{"formula": "Zn4B6O13", "sg": "I-43m", "case": "neutral missing oxygen atom (V_O), Wyckoff position 2a at (0, 0, 0), O-rich limit", "xc": "r²SCAN", "energy of formation with atoms fixed at their unrelaxed positions [eV]": 4.79, "ΔM_tot [μ_B]": 0.0}
{"formula": "Zr5Ir3", "sg": "P63/mcm", "case": "neutral missing iridium atom (V_Ir), Ir-rich chemical potentials", "xc": "r²SCAN", "energy of formation with atoms fixed at their unrelaxed positions [eV]": 3.96, "ΔM_tot [μ_B]": 0.0}